Computed values

According to r2SCAN molecular dynamics, the recoil ejection of SiCl from the surface of Si₀.₅Ge₀.₅(100)-(2×1) with one H per dimer atom and 4.9 Cl per nm² substituted for H (7.965 eV center-of-mass recoil of SiCl along the outward normal, with its Si atom 2.03 Å below the highest atom and 3 Si-Ge bonds to the substrate, cell area 1.22 nm², T = 0 K, one trajectory) has a magnetic moment within the SiCl's atomic spheres (at 12.22 fs) of 0.00 μB, a magnetic moment within the SiCl's atomic spheres (at 23.82 fs) of 0.00 μB, a magnetic moment within the SiCl's atomic spheres (at 36.7 fs) of 0.00 μB, a magnetic moment within the SiCl's atomic spheres (at 54.3 fs) of 0.07 μB, a magnetic moment within the SiCl's atomic spheres (at 74.1 fs) of 0.00 μB and a magnetic moment within the SiCl's atomic spheres (at 96.1 fs) of 0.00 μB.